DFT results

UTaC2 [R-3m], no spin; r2SCAN; D_calc 14.42 g/cm^3; E_coh per atom 7.73 eV/atom; density of states at the Fermi energy 0.882 per eV per atom
Fe9O10 [P-1]; r2SCAN+U+rVV10; D_calc 5.60 g/cm^3; energy above the lowest-energy combination of other phases 35 meV atom⁻¹
monoclinic Ag4CdGe2S7 [Cc]; r2SCAN; D_calc 4.78 g/cm^3; energy above the lowest-energy combination of other phases 4 meV atom⁻¹; E_coh per atom 3.31 eV/atom
monoclinic Cu8Mg4Ge4SbTe15 [Cm]; HSEsol; D_calc 5.50 g/cm^3; energy above the lowest-energy combination of other phases 42 meV atom⁻¹